At the PW91 level, LiFe6Si4 in R-3m, No. 166 shows a magnetization M of 0.8 μB per atom. At the PBE level, LuTaO4 in P2/c, No. 13 shows a calculated band gap of 4.5 eV. According to PBE+D3(BJ), substitutional arsenic on the selenium site (As_Se) (next to 1 Hf and 2 Ti) in HfTiS2Se2 in Pm, No. 6 (1 out of 8) has a density of electronic states g(E) within roughly 0.4 eV on either side of the Fermi level of 0.233 states/eV per atom. According to PBE, N substituting for C in TiNbAlC in P-6m2 (25% N) has a density of electronic states g(E) within roughly 0.4 eV on either side of the Fermi level of 0.385 states/eV per atom. According to HSE06@PBE, ordered Ge0.5Si0.5O2 in P2_1, No. 4 has a calculated direct band gap of 6.318 eV. At the r²SCAN level, a neutral arsenic antisite on the boron site (As_B) in cristobalite-type BAsO4 (supercell size: 30 atoms, reference: pure elements) shows an E_f of 5.6 eV. According to PBEsol, substitutional germanium on the arsenic site (Ge_As) in ordered AlP0.5As0.5 in R3m, No. 160 (in-plane biaxial strain of +1.2%, (0001) orientation (pseudocubic {111}), 1-in-7 substitution) has a lattice constant a of 3.989 Å, a lattice parameter c of 19.34 Å, a mean dopant–neighbour distance over the 4 closest atoms of 2.456 Å and an atomic volume change ΔΩ/Ω_0 of 0.637 %. At the PBE level, TaWCo6 in P-6m2, No. 187 shows a lattice constant a of 5.134 Å and a lattice parameter c of 4.124 Å. At the r²SCAN level, Heusler VMn2Al in Fm-3m (remark: doubtful) shows a density of electronic states g(E) within roughly 0.2 eV on either side of the Fermi level of 0.654 states/eV per atom, a mean Fermi speed of 2.366 10⁵ m/s, a near-E_F spin polarization of -82.31 % and a largest local spin magnetic moment μ_spin of 1.817 μB. Experimentally, it has an ordered moment of 1.5 μB (L21, for Mn, 298 K, neutron powder diffraction). According to MACE-MPA-0 (machine-learned potential), substitutional lead on the indium site (Pb_In) in ordered In0.25Ga0.75Te in P3m1, No. 156 (1 out of 4) (remark: doubtful: it includes the strain energy of another functional's geometry) has a substitution energy of 0.8 eV. At the r²SCAN+rVV10 level, a B2NAs(010) slab in C2/m, No. 12 (3.9 Å thin film) shows a density of electronic states g(E) within roughly 0.2 eV on either side of the Fermi level of 0.212 states/eV per atom. At the PBEsol level, a PbRuO4(100) slab in P-42_1m, No. 113 (7.1 Å thin film) shows an E_vac − E_F of 5.3 eV.